triclinic Pb₇S₂Se₃Te₂ (P1̄, #2), neutral point defect Liᵢ, 28-atom cell, from the pure elements
functional: DFT-HSE06
remark: doubtful: it includes the strain energy of another functional's geometry
formation energy: -0.39 eV

trigonal Cd₈S₃Se₅ (P3m1, #156), neutral point defect Seᵢ, 48-atom cell, from the pure elements
functional: DFT-r2SCAN
formation energy: 1.43 eV